First-principles data

PET-OMAD-S (machine-learned potential) gives Al3 Ga1 In1 N5 in Imm2, #44 (remark: without LO-TO splitting) an ω_max(Γ) of 775 cm^-1.
DFT-PBEsol predicts that Ca1 La1 Pd1 Rh1 in C2, #5 (remark: doubtful: it relaxed to a cell whose proportions differ from the given one's by over 8%) has a density of states N(E) averaged over approximately EF ± 0.4 eV of 0.390 states/eV per atom and a maximum zone-centre vibrational frequency of the computational cell of 192.6 cm^-1.
PET-OMAD-S (machine-learned potential) predicts that P2 Sc1 Ta1 in R-3m, #166 has an elastic constant C44 of 105.5 GPa, a ν (Hill average) of 0.292, an isotropic aggregate VP of 5.662 km s⁻¹, an isotropic aggregate VS of 3.070 km s⁻¹ and an elastic Debye temperature θD of 399.3 K.
DFT-r2SCAN gives Ag2 Al3 in P-3m1, #164 a density of states N(E) averaged over approximately EF ± 0.2 eV of 0.262 states/eV per atom.
OFR2 predicts that Ca1 H1 N1 in I4mm, #107 has a calculated lowest direct bandgap of 2.332 eV.
DFT-HSE06 predicts that Br1 Cl5 Ga1 Lu1 Rb2 in P1, #1 has a CBM effective mass of 0.71 m0.
DFT-PBEsol predicts that Al1 Co2 Ni1 Pt1 Si1 in I212121, #24 (biaxially strained by -1.5% in the (100) plane, cell otherwise fixed) (remark: without LO-TO splitting) has an ω_max(Γ) of 458 cm^-1.
PET-OMat-S (machine-learned potential) gives Ga1 In2 P2 Sb1 in I-4m2, #119 a polycrystalline shear modulus in the Voigt-Reuss-Hill approximation of 24.45 GPa, a Young's modulus (Voigt–Reuss–Hill average) of 63.39 GPa, an elastic constant C11 of 85.47 GPa, an elastic constant C12 of 29.06 GPa, an elastic constant C13 of 40.43 GPa and an elastic constant C33 of 76.40 GPa.
r2SCAN+SOC gives InTa3B8 in P6/mmm a ΔHf of -0.43 eV/atom.
r2SCAN+D3(BJ) gives AlGaTe3 in P21/m a ΔHf of -0.35 eV/atom.
BEEF-vdW gives inverse Heusler Mn2RuSn in F-43m, #216 (-1% (111) biaxial strain) a mean atomic volume of 15.5 Å³ per atom.
PET-OMat-S (machine-learned potential) gives ordered SnS0.25Te0.75 in C2/m, #12 a polycrystalline shear modulus in the Voigt-Reuss-Hill approximation of 21.15 GPa, a Young's modulus (Voigt–Reuss–Hill average) of 54.21 GPa, a ν (Hill average) of 0.281, an isotropic aggregate VP of 3.401 km s⁻¹, an isotropic aggregate VS of 1.875 km s⁻¹ and an elastic Debye temperature θD of 198.7 K.
DFT-r2SCAN predicts that CaSb2SnO6 in R3 has a mean atomic volume of 16.5 Å³ per atom.
DFT-HSE06 gives Ag2 Mn1 Pb1 S4 in I-42m, #121 (remark: doubtful: it relaxed to a cell whose proportions differ from the given one's by over 8%) a ΔHf of -0.41 eV/atom.
DFT-r2SCAN gives Ba1 Cu1 Ga1 Pd1 in R3m, #160 a density of states N(E) averaged over approximately EF ± 0.2 eV of 0.585 states/eV per atom and a mean Fermi velocity ⟨vF⟩ of 5.282 10⁵ m/s.
DFT-HSE06 gives In3NPAs in Cm a calculated band gap Eg of 0.00 eV.